First-principles data

r2SCAN gives the (11-21) face of Sn4BaO9 (No. 150) a surface energy of 0.75 J/m². r2SCAN gives the (102) face of CdMgGe2P4 (No. 82) a surface energy of 0.80 J/m². r2SCAN+U gives the (111) face of Fe2O5Te (No. 14) a surface energy of 0.71 J/m². r2SCAN gives the (10-12) face of CdCa2O3 (No. 164) a surface energy of 0.77 J/m².